DFT results

| crystal | system | functional | remark | result |
|---|---|---|---|---|
| absorbed moisture (a single H2O, molecular or as two -OH groups) in amorphous indium-gallium-zinc oxide with a metal atom ratio of 1:1:4 | Fermi level at EC, referenced to water vapour | HSE06 | a learned potential made the glass; not checked against measurements, and a related check on crystals missed; without dispersion | standard deviation of the formation energy over sites neighboring voids, charge state 0, undissociated 0.41 eV |
| absorbed moisture (a single H2O, molecular or as two -OH groups) in amorphous indium-gallium-zinc oxide with a metal atom ratio of 1:1:2 | Fermi level at EC, referenced to water vapour | HSE06 (relaxed in HSE06) | a learned potential made the glass; not checked against measurements, and a related check on crystals missed; without dispersion | standard deviation over sites beside voids of the formation energy, charge 0, as two hydroxyls 0.37 eV |